TlIrO3 [R-3], 193Ir Mössbauer spectrum by r2SCAN+rVV10 → Mössbauer quadrupole splitting of iridium -2.75 mm/s, Vzz at the Ir nucleus -17.9 ×10²¹ V/m², iridium electric field gradient (EFG) asymmetry parameter 0.00
Cu3Mo2O9 [P-1], 300 K by r2SCAN → median lifetime of the phonons responsible for heat conduction along the easiest heat-flow direction 1.7 ps
Co2Ge [P4/nmm] by r2SCAN+SOC → anisotropy constant K -0.24 MJ/m³, MCA energy -0.028 meV per magnetic atom
Sr3SnSe4 [P4/mmm], holes by HSE06+SOC → peak τ-scaled power factor σS²/τ at 900 K under the constraint abs(S) ≥ 100 μV K⁻¹ 23 ×10¹⁰ W/(m K² s)
Pd2InSn [Pmmn] by r2SCAN → luminous transmittance of a 10 nm thick film 36 %
In4Ga3Sn [Pc] by r2SCAN → energy above the hull (EAH) 73 meV/atom
wurtzite-stannite copper cadmium germanium sulfide [Pmn21], structure relaxed at the r²SCAN level by G0W0@HSE06 → computed band gap Eg 2.00 eV [observed: band gap 2.05 eV (orthorhombic)]
La2VN3 [C2/c] by r2SCAN → plasma frequency 1.57 eV, root-mean-square Fermi velocity 2.28 ×10⁵ m/s, figure of merit ρ0λ 48.6 ×10⁻¹⁶ Ω m², minimum plasma energy ħω_p 0.98 eV, highest plasma frequency ωp in any direction 1.83 eV, ρ × λ (best axis) 36.5 ×10⁻¹⁶ Ω m²
In2GeSe [I-42d] by r2SCAN+rVV10 → one-dimensional rms displacement of In atoms at 298 K 0.125 Å, one-dimensional rms displacement of Ge atoms at 298 K 0.119 Å, one-dimensional rms displacement of Se atoms at 298 K 0.111 Å
La4Ru2Au [Cc], 197Au Mössbauer spectrum by r2SCAN → Mössbauer quadrupole splitting of gold 3.74 mm/s, Vzz at the Au nucleus 31.8 ×10²¹ V/m², gold electric field gradient (EFG) asymmetry parameter 0.83
CaMgHgPb [F-43m] by r2SCAN → ΔEf -0.45 eV per atom
Sr2Pt2Ag [C2/c] by r2SCAN → Vzz at the Pt nucleus -29.7 ×10²¹ V/m², platinum electric field gradient (EFG) asymmetry parameter 1